rev-vdW-DF2 run on adlayer of CuCp on Al/Cu-terminated θ-CuAl2(101), 1.88 nm² cell (remark: not checked against measurements; at best metastable in rev-vdW-DF2) finished: adlayer formation energy per adsorbate at 1.6/nm², with bulk Cu, gaseous CH4 and gaseous H2 as reference states = 5.23 eV, adlayer formation energy per adsorbate at 2.1/nm², with bulk Cu, gaseous CH4 and gaseous H2 as reference states = 5.27 eV, adlayer formation energy per adsorbate at 3.7/nm², with bulk Cu, gaseous CH4 and gaseous H2 as reference states = 5.49 eV